Relaxed structures from a DFT study of C on O's site in MgZnO2 (Pmc21)

They can include metastable forms and reference structures, such as a clean host or a free molecule. Learned potentials proposed many of the starting structures, and made any amorphous part.

A periodic cell (CMg40O79Zn40, charge +6), relaxed in r2SCAN:
160
Lattice="13.0582 0 0 6.5291 5.614 -10.3053 6.5291 11.228 5.1527" pbc="T T T"
C 19.586 6.99 -9.033
Mg 13.058 4.639 -7.77
O 19.585 6.58 -7.785
Mg 13.058 10.278 -7.792
Mg 9.794 4.607 -7.749
Mg 16.32 4.605 -7.746
Zn 11.467 7.475 -7.734
Zn 14.655 7.474 -7.736
Mg 9.866 10.339 -7.681
Mg 16.25 10.338 -7.68
Mg 19.586 10.347 -7.649
O 13.06 6.502 -7.152
O 11.446 9.343 -7.164
O 14.67 9.342 -7.164
O 17.941 9.436 -7.17
O 21.233 9.439 -7.171
O 13.059 12.148 -7.187
O 9.856 6.446 -7.072
O 16.26 6.445 -7.07
O 16.264 12.21 -7.14
O 19.587 12.208 -7.143
O 22.909 12.209 -7.14
Zn 8.403 7.599 -7.049
Zn 17.715 7.595 -7.043
Mg 6.529 4.657 -6.888
Zn 15.01 14.778 -5.363
Zn 24.166 14.778 -5.358
Zn 11.463 3.733 -5.245
Zn 14.646 3.732 -5.246
Mg 13.057 6.554 -5.189
Zn 11.48 9.332 -5.169
Zn 14.64 9.326 -5.169
Mg 9.817 12.175 -5.16
Mg 13.061 12.166 -5.215
Mg 16.302 12.174 -5.16
Mg 19.588 12.255 -5.165
Zn 17.989 14.988 -5.177
Zn 21.191 14.989 -5.174
Zn 4.736 3.641 -5.084
Zn 8.325 3.64 -5.086
Mg 9.905 6.469 -5.061
Mg 16.209 6.465 -5.06
Zn 8.19 9.479 -5.08
Zn 17.933 9.477 -5.08
O 6.53 4.699 -4.788
O 8.207 7.477 -4.806
O 17.908 7.474 -4.807
O 13.056 4.68 -4.557
O 9.849 10.308 -4.593
O 13.061 10.322 -4.56
O 16.27 10.306 -4.596
O 19.589 10.349 -4.604
O 11.463 13.104 -4.582
O 14.658 13.105 -4.583
O 17.923 13.112 -4.616
O 21.254 13.112 -4.616
O 16.278 15.928 -4.55
O 19.589 15.94 -4.572
O 9.874 4.626 -4.457
O 16.24 4.622 -4.457
O 11.465 7.464 -4.543
O 14.651 7.461 -4.54
O 22.897 15.931 -4.546
Mg 6.529 6.621 -4.423
Zn 11.314 1.722 -2.827
Zn 14.808 1.724 -2.827
Mg 6.529 4.488 -2.669
Zn 4.904 1.794 -2.558
Zn 8.163 1.795 -2.558
Mg 13.056 4.697 -2.634
Zn 8.314 7.512 -2.554
Zn 11.482 7.498 -2.569
Zn 14.629 7.498 -2.565
Zn 17.794 7.508 -2.555
Mg 9.844 10.282 -2.62
Mg 13.058 10.291 -2.589
Mg 16.273 10.282 -2.624
Mg 19.586 10.29 -2.623
Zn 11.466 13.114 -2.595
Zn 14.654 13.114 -2.596
Zn 17.945 13.089 -2.63
Zn 21.232 13.084 -2.631
Mg 9.858 4.56 -2.512
Mg 16.256 4.557 -2.512
O 6.527 6.501 -2.355
O 8.176 9.36 -2.105
O 17.938 9.356 -2.108
O 9.824 12.154 -2.068
O 16.295 12.154 -2.07
O 19.587 12.15 -2.064
O 4.874 3.706 -2.019
O 8.183 3.707 -2.02
O 9.838 6.464 -1.997
O 16.273 6.46 -1.995
O 11.439 9.354 -1.993
O 14.678 9.355 -1.995
O 13.06 12.159 -1.965
O 17.96 14.97 -2.04
O 21.212 14.967 -2.041
O 13.055 6.482 -1.904
O 11.402 14.984 -1.93
O 14.713 14.985 -1.932
O 11.57 3.588 -1.795
O 14.542 3.589 -1.795
Mg 13.058 2.398 -0.965
Mg 6.527 6.554 -0.194
Zn 8.149 9.403 -0.082
Zn 17.967 9.403 -0.086
Mg 9.825 12.15 -0.122
Mg 16.294 12.15 -0.124
Mg 19.588 12.189 -0.11
Mg 3.224 0.913 0.005
Mg 9.837 0.914 0.007
Mg 6.531 0.964 0.016
Zn 4.942 3.704 -0.028
Zn 8.115 3.705 -0.029
Mg 9.751 6.657 -0.016
Mg 16.364 6.656 -0.014
Zn 11.434 9.371 -0.011
Zn 14.687 9.372 -0.013
Mg 13.06 12.153 0.002
Zn 11.323 4.22 0.054
Zn 14.786 4.223 0.056
Mg 13.056 6.686 0.05
O 17.926 13.078 0.438
O 21.25 13.077 0.437
O 6.528 4.717 0.512
O 8.094 7.509 0.452
O 18.02 7.509 0.454
O 9.777 10.312 0.54
O 16.341 10.313 0.54
O 19.586 10.334 0.506
O 4.828 1.845 0.582
O 8.233 1.847 0.581
O 3.381 4.769 0.633
O 9.673 4.771 0.634
O 11.389 7.477 0.598
O 14.725 7.477 0.597
O 13.06 10.29 0.61
O 11.415 13.031 0.614
O 14.705 13.032 0.613
O 1.112 1.627 0.664
O 11.945 1.629 0.663
O 13.054 4.702 0.65
Zn 8.111 7.486 2.449
Zn 4.947 7.485 2.454
Mg 9.806 10.278 2.495
Mg 16.311 10.278 2.495
Mg 19.587 10.307 2.477
Zn 11.396 7.514 2.596
Zn 14.72 7.515 2.595
Mg 13.059 10.261 2.579
O 19.59 12.209 2.931
O 8.142 9.393 3.09
O 17.975 9.393 3.091
O 11.401 9.398 3.158
O 14.717 9.398 3.159
O 9.759 12.133 3.215
O 13.062 12.134 3.206
O 16.362 12.131 3.217

A periodic cell (CMg40O79Zn40, charge +5, atomic moments summing to 0.5 μB), relaxed in r2SCAN with forces of up to 0.13 eV/Å left:
160
Lattice="13.0582 0 0 6.5291 5.614 -10.3053 6.5291 11.228 5.1527" pbc="T T T"
Mg 10.058 4.491 -8.145
Mg 16.32 10.275 -7.924
Mg 6.547 4.614 -7.765
Mg 13.15 4.621 -7.772
Zn 7.827 7.572 -7.783
Zn 11.747 7.628 -7.781
Mg 13.065 10.319 -7.809
Mg 16.379 4.619 -7.724
Zn 14.755 7.448 -7.741
Zn 17.89 7.535 -7.746
Mg 9.777 10.257 -7.687
Mg 19.594 10.308 -7.696
O 14.702 9.359 -7.289
O 16.328 12.127 -7.309
O 17.931 9.38 -7.217
O 13.084 12.165 -7.222
O 19.598 12.169 -7.157
O 13.11 6.483 -7.13
O 16.385 6.504 -7.133
O 21.198 9.309 -7.108
O 11.452 9.378 -7.15
O 22.867 12.131 -7.134
O 8.364 4.257 -6.892
O 9.592 6.117 -6.802
C 9.082 5.108 -6.197
Zn 11.755 3.553 -5.282
Zn 14.709 9.373 -5.252
Mg 13.069 12.2 -5.255
Mg 16.347 12.186 -5.328
Zn 18.06 14.929 -5.339
Zn 14.675 14.958 -5.317
Zn 14.735 3.737 -5.162
Mg 13.089 6.579 -5.155
Mg 16.327 6.569 -5.154
Zn 17.932 9.398 -5.194
Mg 19.606 12.212 -5.192
Mg 22.875 12.2 -5.166
Zn 24.498 14.944 -5.191
Zn 21.265 14.965 -5.176
Zn 4.839 3.734 -5.121
Zn 8.158 9.402 -5.112
Zn 11.462 9.404 -5.132
O 9.364 4.862 -4.961
O 16.351 15.911 -4.817
O 13.06 4.71 -4.556
O 14.708 7.505 -4.616
O 9.815 10.319 -4.574
O 19.564 10.339 -4.599
O 13.108 10.35 -4.605
O 16.304 10.359 -4.622
O 11.469 13.086 -4.577
O 14.727 13.113 -4.633
O 17.937 13.101 -4.637
O 21.237 13.091 -4.58
O 19.589 15.88 -4.563
O 16.31 4.712 -4.53
O 11.53 7.532 -4.504
O 17.886 7.546 -4.538
O 13.121 15.889 -4.523
O 22.897 15.887 -4.527
Zn 7.878 3.538 -4.381
O 6.417 4.707 -4.386
Mg 6.478 6.626 -4.387
O 8.131 7.561 -4.435
Mg 9.832 6.734 -4.316
Zn 14.724 12.727 -2.767
Mg 16.342 10.266 -2.652
Zn 18.009 13.027 -2.678
Zn 4.892 1.834 -2.622
Zn 11.461 1.816 -2.592
Zn 14.68 1.847 -2.625
Mg 13.072 4.632 -2.585
Mg 16.274 4.63 -2.563
Zn 14.709 7.5 -2.624
Mg 9.821 10.331 -2.598
Mg 13.072 10.269 -2.628
Mg 19.59 10.311 -2.624
Zn 11.443 13.113 -2.606
Zn 21.254 13.099 -2.603
Zn 8.184 1.644 -2.478
Zn 11.638 7.564 -2.48
Zn 17.773 7.571 -2.509
Mg 6.399 4.614 -2.357
Zn 8.123 7.623 -2.378
O 9.823 6.512 -2.203
O 8.113 3.667 -2.139
O 6.472 6.564 -2.123
O 11.474 3.688 -1.989
O 14.665 3.703 -1.968
O 13.13 6.484 -1.962
O 11.438 9.411 -2.009
O 14.711 9.38 -2.041
O 17.967 9.417 -2.013
O 8.178 9.477 -1.988
O 9.836 12.189 -1.987
O 13.091 12.166 -2.003
O 16.358 12.159 -2.006
O 19.609 12.169 -2
O 18.013 14.949 -2.03
O 21.273 14.975 -1.98
O 4.797 3.675 -1.926
Mg 9.801 4.573 -1.896
O 16.281 6.493 -1.949
O 11.515 15.003 -1.949
Mg 13.081 0.891 -0.051
Mg 3.254 0.98 -0.1
Mg 6.487 6.602 -0.075
Mg 9.822 6.661 -0.089
Mg 6.508 0.883 -0.02
Mg 9.83 0.889 0.009
Zn 8.057 3.634 0.022
Zn 4.803 3.701 0.038
Zn 11.575 3.658 0.016
Zn 14.697 3.731 -0.005
Mg 13.117 6.548 0.009
Mg 16.302 6.542 0.027
Zn 14.723 9.333 -0.047
Zn 8.184 9.438 0.001
Zn 11.444 9.392 -0.013
Zn 17.951 9.365 -0.024
Mg 13.058 12.132 -0.034
Mg 16.35 12.143 -0.033
Mg 19.619 12.137 -0.036
Mg 9.81 12.197 -0.019
O 9.778 4.676 0.266
O 8.153 7.482 0.407
O 6.496 4.692 0.472
O 11.461 7.47 0.471
O 17.939 7.472 0.536
O 13.094 10.286 0.548
O 1.629 1.806 0.641
O 4.876 1.795 0.647
O 8.164 1.79 0.557
O 11.471 1.803 0.615
O 13.086 4.678 0.641
O 14.707 7.481 0.597
O 9.823 10.33 0.572
O 16.335 10.299 0.583
O 19.58 10.297 0.567
O 14.713 12.955 0.635
O 11.465 13.088 0.56
O 17.967 13.061 0.566
O 21.215 13.093 0.553
O 3.232 4.668 0.653
Zn 8.167 7.481 2.43
Zn 4.885 7.477 2.527
Zn 11.465 7.467 2.462
Mg 6.525 10.246 2.514
Mg 13.091 10.235 2.502
Mg 16.355 10.23 2.546
Mg 9.812 10.272 2.534
Zn 14.723 7.498 2.576
O 8.166 9.337 3.049
O 11.45 9.338 3.034
O 9.783 12.147 3.119
O 17.982 9.342 3.152
O 14.714 9.378 3.159
O 13.02 12.091 3.18
O 16.387 12.095 3.204
O 19.607 12.099 3.159

A periodic cell (CMg40O79Zn40, charge +2), relaxed in r2SCAN:
160
Lattice="13.0582 0 0 6.5291 5.614 -10.3053 6.5291 11.228 5.1527" pbc="T T T"
O 17.541 7.055 -9.282
C 17.404 6.917 -7.998
Mg 16.266 4.401 -7.858
Zn 14.419 7.583 -7.852
Mg 13.023 4.633 -7.759
Mg 9.868 10.307 -7.752
Mg 13.096 10.322 -7.784
Mg 6.538 4.652 -7.687
Mg 9.78 4.672 -7.733
Zn 11.378 7.507 -7.735
Mg 16.404 10.237 -7.669
Mg 19.693 10.327 -7.721
Zn 8.097 7.455 -7.571
O 16.26 6.455 -7.506
O 11.494 9.383 -7.168
O 14.72 9.356 -7.175
O 16.321 12.141 -7.164
O 22.895 12.176 -7.151
O 9.789 6.543 -7.119
O 13.017 6.501 -7.132
O 18.094 9.423 -7.072
O 21.32 9.422 -7.138
O 13.071 12.161 -7.141
O 19.627 12.184 -7.132
Zn 18.877 7.553 -6.894
Zn 4.893 3.736 -5.151
Zn 8.192 3.74 -5.151
Zn 11.419 3.748 -5.172
Zn 14.666 3.722 -5.154
Mg 9.846 6.584 -5.151
Mg 13.063 6.554 -5.161
Mg 16.342 6.551 -5.215
Zn 8.223 9.381 -5.16
Zn 11.45 9.368 -5.165
Zn 14.68 9.365 -5.159
Mg 13.059 12.186 -5.167
Mg 16.302 12.209 -5.183
Mg 19.59 12.179 -5.163
Mg 22.87 12.195 -5.175
Zn 21.116 14.884 -5.229
Zn 24.489 14.94 -5.202
Zn 14.658 14.99 -5.153
Zn 17.903 14.971 -5.166
Zn 17.986 9.477 -5.086
O 14.732 7.456 -4.655
O 18.003 7.47 -4.749
O 16.311 4.711 -4.61
O 11.469 7.488 -4.557
O 13.079 10.316 -4.556
O 16.312 10.327 -4.573
O 11.438 13.093 -4.555
O 14.679 13.111 -4.577
O 17.949 13.083 -4.593
O 21.219 13.055 -4.562
O 22.779 15.783 -4.632
O 16.288 15.939 -4.55
O 19.555 15.917 -4.576
O 6.537 4.641 -4.52
O 9.802 4.714 -4.541
O 13.05 4.689 -4.55
Mg 6.671 6.565 -4.525
O 9.845 10.338 -4.547
O 19.646 10.319 -4.521
O 13.011 15.941 -4.493
O 8.313 7.546 -4.44
Zn 4.834 1.846 -2.587
Zn 8.124 1.849 -2.612
Zn 11.38 1.85 -2.582
Mg 13.066 4.65 -2.591
Mg 16.305 4.641 -2.619
Mg 9.796 4.657 -2.586
Zn 11.448 7.494 -2.569
Zn 14.685 7.482 -2.638
Zn 17.897 7.52 -2.595
Mg 9.82 10.31 -2.579
Mg 13.057 10.274 -2.579
Mg 16.307 10.297 -2.593
Mg 19.612 10.29 -2.56
Zn 21.19 13.049 -2.581
Zn 11.447 13.087 -2.573
Zn 14.682 13.108 -2.588
Zn 17.934 13.103 -2.608
Zn 14.635 1.864 -2.544
Mg 6.522 4.552 -2.541
Zn 8.322 7.57 -2.465
O 6.548 6.535 -2.214
O 4.861 3.732 -1.998
O 8.188 3.727 -1.992
O 14.684 3.752 -1.981
O 13.08 6.52 -1.991
O 16.328 6.524 -2.045
O 14.695 9.348 -2.032
O 11.425 9.368 -1.981
O 17.956 9.373 -2.047
O 13.062 12.149 -1.976
O 9.795 12.18 -1.961
O 16.311 12.158 -1.99
O 19.553 12.154 -1.967
O 21.164 14.947 -1.986
O 11.42 15.012 -1.99
O 14.684 14.994 -1.979
O 17.928 14.978 -1.998
O 11.427 3.73 -1.944
O 9.85 6.494 -1.895
O 8.186 9.426 -1.939
Mg 9.491 0.761 -0.084
Mg 6.395 0.928 -0.062
Zn 11.441 4.073 -0.061
Mg 6.539 6.589 -0.14
Mg 16.337 6.577 -0.054
Mg 3.183 0.977 0.033
Zn 4.886 3.748 -0.008
Zn 8.159 3.747 -0.021
Zn 14.725 3.737 0.009
Mg 13.097 6.622 -0.02
Zn 8.158 9.406 0.048
Zn 11.408 9.357 0.009
Zn 14.69 9.373 -0.035
Zn 17.96 9.379 -0.027
Mg 9.773 12.188 0.012
Mg 13.045 12.184 -0.006
Mg 16.316 12.192 -0.024
Mg 19.562 12.207 -0.006
Mg 13.014 0.949 0.091
Mg 9.793 6.585 0.074
O 8.021 1.855 0.519
O 6.537 4.733 0.527
O 8.136 7.487 0.542
O 17.984 7.478 0.497
O 4.831 1.875 0.586
O 3.275 4.722 0.581
O 13.089 4.726 0.607
O 11.448 7.466 0.596
O 14.73 7.492 0.551
O 9.798 10.324 0.632
O 13.056 10.306 0.567
O 16.328 10.316 0.559
O 19.567 10.343 0.612
O 11.409 13.093 0.582
O 14.685 13.088 0.572
O 17.934 13.105 0.605
O 21.194 13.084 0.621
O 1.553 1.884 0.664
O 9.789 4.67 0.655
Zn 4.932 7.487 2.507
Zn 14.733 7.487 2.536
Mg 16.316 10.243 2.525
Mg 13.033 10.26 2.531
Zn 8.155 7.502 2.552
Zn 11.448 7.488 2.589
Mg 9.775 10.283 2.601
Mg 19.568 10.307 2.583
O 14.67 9.371 3.11
O 17.954 9.363 3.128
O 13.018 12.135 3.135
O 8.132 9.38 3.162
O 11.408 9.372 3.157
O 16.289 12.118 3.166
O 9.739 12.152 3.211
O 19.514 12.169 3.287

A periodic cell (CMg40O79Zn40, charge +4), relaxed in r2SCAN:
160
Lattice="13.0582 0 0 6.5291 5.614 -10.3053 6.5291 11.228 5.1527" pbc="T T T"
Mg 6.4 4.359 -7.97
Mg 10.024 4.433 -7.875
Zn 7.885 7.772 -7.893
Zn 11.638 7.625 -7.778
Zn 17.565 7.708 -7.835
Mg 13.051 10.32 -7.79
Mg 13.107 4.632 -7.719
Mg 16.309 4.641 -7.729
Zn 14.643 7.491 -7.73
Mg 9.772 10.322 -7.703
Mg 16.272 10.346 -7.74
Mg 19.535 10.391 -7.707
O 14.666 9.373 -7.171
O 13.06 12.17 -7.172
O 16.296 12.199 -7.16
O 8.121 4.788 -7.145
C 8.439 6.057 -7.109
O 13.035 6.507 -7.104
O 16.297 6.516 -7.111
O 11.414 9.399 -7.139
O 17.926 9.417 -7.134
O 21.154 9.441 -7.119
O 19.565 12.221 -7.099
O 22.852 12.181 -7.127
O 9.723 6.26 -6.939
Zn 14.704 14.999 -5.28
Zn 24.411 14.963 -5.26
Zn 14.677 9.386 -5.16
Mg 13.039 12.219 -5.215
Mg 16.326 12.228 -5.202
Mg 22.847 12.215 -5.157
Zn 18 14.974 -5.231
Zn 21.209 14.985 -5.157
Zn 4.875 3.731 -5.11
Zn 11.485 3.721 -5.109
Zn 14.705 3.75 -5.146
Mg 13.087 6.58 -5.125
Mg 16.321 6.579 -5.13
Zn 8.151 9.381 -5.104
Zn 11.442 9.407 -5.126
Zn 17.937 9.401 -5.119
Mg 19.587 12.218 -5.134
Mg 9.859 6.565 -4.84
Zn 8.182 3.74 -4.702
O 13.048 15.932 -4.655
O 11.481 7.522 -4.55
O 14.704 7.511 -4.572
O 17.929 7.516 -4.553
O 9.792 10.333 -4.569
O 19.576 10.33 -4.555
O 16.3 10.368 -4.562
O 11.437 13.128 -4.563
O 17.934 13.125 -4.563
O 21.222 13.114 -4.554
O 16.314 15.928 -4.585
O 6.519 4.656 -4.463
O 9.838 4.661 -4.464
O 13.074 4.714 -4.545
O 16.334 4.714 -4.548
O 8.206 7.493 -4.518
O 13.068 10.372 -4.546
O 14.676 13.157 -4.545
O 19.571 15.932 -4.529
O 22.861 15.927 -4.538
Mg 6.527 6.586 -4.376
Zn 14.69 12.653 -2.708
Zn 4.862 1.834 -2.594
Zn 11.431 1.847 -2.615
Zn 14.68 1.87 -2.617
Mg 16.302 4.647 -2.585
Mg 13.07 4.657 -2.582
Zn 14.677 7.5 -2.579
Mg 13.027 10.245 -2.576
Mg 16.34 10.245 -2.589
Mg 9.791 10.284 -2.589
Mg 19.596 10.268 -2.578
Zn 18.029 13.033 -2.596
Zn 11.357 13.057 -2.593
Zn 21.223 13.101 -2.57
Zn 8.163 1.787 -2.549
Mg 9.851 4.607 -2.474
Zn 8.26 7.534 -2.468
Zn 11.494 7.505 -2.534
Zn 17.823 7.53 -2.51
Mg 6.487 4.545 -2.445
O 6.518 6.521 -2.183
O 4.835 3.702 -1.958
O 8.182 3.701 -2.018
O 11.477 3.706 -1.96
O 14.684 3.74 -2.003
O 9.845 6.505 -2.007
O 13.08 6.519 -1.962
O 16.281 6.508 -1.957
O 8.169 9.386 -1.998
O 11.407 9.373 -1.988
O 14.687 9.393 -2.006
O 17.962 9.38 -1.992
O 9.783 12.138 -1.973
O 19.617 12.121 -1.975
O 13.031 12.165 -1.972
O 16.345 12.152 -1.98
O 11.409 14.961 -1.954
O 21.243 14.975 -1.974
O 18.052 14.895 -1.942
Mg 13.032 0.958 -0.108
Zn 14.676 3.814 -0.055
Mg 6.515 6.569 -0.118
Mg 6.508 0.941 -0.016
Mg 9.781 0.928 -0.03
Mg 3.234 0.966 -0.045
Zn 4.839 3.741 0.011
Zn 8.171 3.717 0.003
Zn 11.461 3.757 0.001
Mg 9.818 6.558 -0.015
Mg 13.068 6.583 0.007
Mg 16.297 6.563 0.018
Zn 8.167 9.374 -0.006
Zn 11.422 9.363 0.006
Zn 14.688 9.353 -0.008
Zn 17.954 9.362 0.008
Mg 9.784 12.182 -0.008
Mg 13.04 12.174 0.011
Mg 16.338 12.168 -0.001
Mg 19.599 12.176 -0.008
O 1.579 1.888 0.549
O 6.518 4.691 0.515
O 8.151 7.45 0.479
O 17.962 7.454 0.518
O 4.854 1.835 0.629
O 8.154 1.838 0.592
O 11.439 1.834 0.625
O 3.238 4.688 0.638
O 9.8 4.673 0.586
O 13.057 4.705 0.637
O 11.426 7.474 0.569
O 14.688 7.484 0.603
O 9.792 10.313 0.577
O 13.061 10.311 0.58
O 16.317 10.306 0.574
O 19.588 10.302 0.566
O 11.42 13.084 0.579
O 14.692 13.075 0.557
O 17.956 13.073 0.567
O 21.22 13.099 0.565
Zn 4.888 7.478 2.51
Zn 8.14 7.494 2.469
Zn 11.417 7.522 2.546
Mg 9.787 10.284 2.531
Mg 13.056 10.273 2.546
Mg 16.312 10.263 2.536
Mg 19.577 10.266 2.52
Zn 14.685 7.52 2.59
O 8.156 9.361 3.092
O 11.414 9.396 3.13
O 17.948 9.359 3.099
O 19.585 12.13 3.119
O 14.684 9.4 3.172
O 9.762 12.137 3.168
O 13.036 12.143 3.172
O 16.339 12.129 3.166

A periodic cell (CMg40O79Zn40, charge +4), relaxed in r2SCAN:
160
Lattice="13.0582 0 0 6.5291 5.614 -10.3053 6.5291 11.228 5.1527" pbc="T T T"
O 6.722 5.689 -8.717
C 7.485 6.71 -8.53
Zn 17.538 7.715 -7.872
Mg 16.31 4.644 -7.757
Mg 13.065 10.298 -7.798
Mg 9.843 4.657 -7.684
Mg 13.067 4.662 -7.727
Zn 11.473 7.516 -7.721
Zn 14.622 7.51 -7.737
Mg 9.836 10.313 -7.71
Mg 19.595 10.305 -7.675
Mg 16.285 10.364 -7.737
O 14.693 9.384 -7.175
O 17.932 9.407 -7.153
O 13.07 12.163 -7.164
O 13.066 6.526 -7.119
O 16.296 6.509 -7.136
O 11.454 9.388 -7.149
O 21.255 9.477 -7.05
O 16.285 12.213 -7.128
O 19.574 12.175 -7.114
O 22.888 12.189 -7.136
Mg 6.547 4.527 -7.009
O 9.94 6.502 -6.998
Zn 8.33 7.58 -6.974
Zn 15.044 14.794 -5.307
Zn 24.094 14.76 -5.328
Zn 11.474 3.725 -5.174
Zn 14.659 3.727 -5.192
Mg 16.293 6.558 -5.161
Zn 11.479 9.359 -5.153
Zn 14.669 9.356 -5.17
Mg 9.788 12.15 -5.162
Mg 13.068 12.186 -5.194
Zn 17.992 14.985 -5.155
Zn 21.146 14.974 -5.168
Zn 8.329 3.644 -5.084
Zn 4.731 3.66 -5.119
Mg 13.087 6.563 -5.149
Zn 17.928 9.37 -5.144
Mg 16.329 12.155 -5.15
Mg 19.57 12.218 -5.143
Mg 9.942 6.515 -5.028
Zn 8.175 9.511 -5.029
O 6.53 4.692 -4.842
O 8.212 7.485 -4.774
O 14.698 7.483 -4.563
O 17.911 7.486 -4.593
O 13.077 10.342 -4.553
O 16.305 10.301 -4.573
O 19.547 10.333 -4.554
O 11.433 13.086 -4.574
O 14.685 13.101 -4.565
O 17.929 13.118 -4.574
O 21.235 13.101 -4.589
O 22.84 15.956 -4.573
O 9.852 4.661 -4.486
O 13.07 4.693 -4.541
O 16.273 4.699 -4.532
O 11.503 7.502 -4.512
O 9.854 10.314 -4.527
O 16.312 15.957 -4.508
O 19.576 15.959 -4.542
Mg 6.526 6.607 -4.436
Zn 11.357 1.872 -2.681
Mg 6.519 4.493 -2.679
Zn 4.859 1.814 -2.573
Zn 8.133 1.81 -2.58
Zn 14.658 1.842 -2.632
Mg 13.057 4.639 -2.584
Mg 16.276 4.624 -2.572
Zn 8.293 7.522 -2.575
Zn 14.662 7.477 -2.578
Zn 17.794 7.514 -2.569
Mg 9.839 10.287 -2.564
Mg 13.07 10.279 -2.585
Mg 16.296 10.262 -2.603
Mg 19.561 10.287 -2.583
Zn 11.425 13.067 -2.575
Zn 14.703 13.075 -2.568
Zn 17.954 13.094 -2.577
Zn 21.218 13.099 -2.596
Mg 9.816 4.62 -2.535
Zn 11.511 7.499 -2.537
O 6.553 6.481 -2.34
O 8.166 9.366 -2.085
O 4.869 3.723 -2.04
O 8.159 3.716 -2.036
O 11.447 3.709 -1.982
O 9.829 6.517 -2.018
O 16.286 6.482 -1.955
O 14.684 9.348 -1.992
O 11.447 9.369 -1.972
O 17.94 9.354 -2.034
O 16.326 12.125 -2.012
O 19.593 12.149 -2.011
O 9.789 12.152 -1.994
O 13.061 12.159 -1.977
O 11.368 14.951 -1.968
O 17.987 14.968 -1.993
O 21.223 14.979 -2.014
O 14.663 3.684 -1.926
O 13.079 6.483 -1.922
O 14.784 14.941 -1.923
Mg 12.751 1.011 -0.236
Mg 6.528 6.558 -0.206
Mg 9.668 0.964 -0.066
Zn 17.935 9.346 -0.053
Zn 8.16 9.36 -0.077
Mg 16.316 12.14 -0.05
Mg 3.281 0.932 -0.029
Mg 6.478 0.98 0.003
Zn 4.893 3.751 -0.037
Zn 8.139 3.763 -0.029
Zn 11.384 3.83 -0.026
Zn 14.666 3.961 -0.014
Mg 9.802 6.594 -0.031
Mg 13.044 6.586 0.043
Mg 16.313 6.575 0.013
Zn 14.671 9.334 -0.008
Zn 11.436 9.359 0.007
Mg 9.771 12.168 -0.036
Mg 13.045 12.152 -0.006
Mg 19.579 12.177 -0.049
O 11.28 1.914 0.545
O 6.508 4.732 0.51
O 8.128 7.468 0.467
O 17.989 7.451 0.489
O 19.584 10.288 0.51
O 17.938 13.067 0.528
O 4.834 1.884 0.591
O 8.103 1.892 0.583
O 3.262 4.68 0.618
O 9.76 4.729 0.587
O 11.41 7.482 0.602
O 14.69 7.46 0.613
O 9.768 10.3 0.555
O 13.058 10.296 0.614
O 16.323 10.28 0.559
O 11.406 13.048 0.598
O 14.686 13.029 0.595
O 21.206 13.081 0.565
O 1.407 1.644 0.652
O 13.029 4.683 0.656
Zn 4.931 7.451 2.477
Zn 8.137 7.475 2.462
Mg 6.518 10.232 2.455
Mg 9.787 10.284 2.507
Mg 16.299 10.268 2.504
Zn 11.419 7.512 2.591
Zn 14.689 7.493 2.595
Mg 13.047 10.267 2.578
O 8.142 9.378 3.136
O 17.956 9.366 3.127
O 16.315 12.121 3.146
O 19.532 12.088 3.066
O 11.391 9.4 3.174
O 14.694 9.381 3.168
O 9.732 12.134 3.189
O 13.024 12.14 3.191

A periodic cell (CMg16O31Zn16, charge +4), relaxed in r2SCAN with forces of up to 0.39 eV/Å left:
64
Lattice="-6.5291 5.614 5.1527 -6.5291 5.614 -5.1527 -6.5291 -5.614 5.1527" pbc="T T T"
Mg -6.508 4.257 -2.73
Mg -9.703 4.692 -2.516
O -8.148 3.709 -1.976
O -4.85 3.719 -1.999
O -9.763 6.537 -1.937
Mg -9.649 0.877 -0.108
Zn -11.431 3.833 -0.062
Zn -11.379 9.326 -0.05
Mg -6.527 1.02 -0.015
Mg -3.239 0.979 -0.003
Zn -4.874 3.711 -0.021
Zn -8.155 3.754 -0.002
Mg -13.044 6.596 0.014
Mg -9.803 6.575 0.025
O -11.418 1.801 0.233
O -4.866 1.839 0.599
O -8.158 1.889 0.56
O -13.035 4.692 0.597
O -9.82 4.672 0.609
O -6.5 4.668 0.575
O -11.425 7.486 0.617
O -13.026 10.341 0.558
Zn -11.287 1.45 2.071
Zn -14.983 2.031 2.442
Mg -9.75 -1.061 2.513
Zn -8.098 1.846 2.514
Mg -6.513 4.489 2.549
Mg -13.14 4.726 2.536
Zn -14.683 7.459 2.526
Mg -6.606 -0.906 2.634
Zn -4.912 1.828 2.578
Mg -9.747 4.644 2.558
Zn -11.397 7.429 2.581
O -4.894 -1.815 3.025
O -9.739 0.836 3.025
O -4.864 3.709 3.143
O -14.694 3.766 3.142
O -16.298 6.514 3.089
O -8.151 -1.904 3.204
O -6.524 0.934 3.215
O -8.182 3.711 3.158
O -13.053 6.541 3.171
O -9.799 6.461 3.203
O -11.52 3.726 3.451
C -11.76 2.455 3.681
Mg -6.605 -4.723 4.938
O -11.616 2.087 4.931
Mg -9.692 0.889 4.982
Zn -14.709 3.74 5.13
Zn -8.137 3.722 5.118
Zn -8.156 -1.847 5.159
Zn -11.418 4.154 5.635
O -8.101 -3.76 5.718
O -9.801 -0.895 5.714
O -8.192 1.863 5.706
O -16.324 4.686 5.719
O -14.718 1.891 5.754
O -9.672 4.745 5.82
O -13.161 4.768 5.81
Mg -13.08 0.951 5.866
Mg -9.825 -0.954 7.671
Zn -14.829 1.906 7.741
O -13.026 0.9 8.006
Zn -11.36 1.907 8.186
